Calculated properties

| Formula | Symmetry | Functional | Compression modulus [GPa] |
|---|---|---|---|
| TlK3Sr2O4 | Cm, #8 | rVV10 | 27 |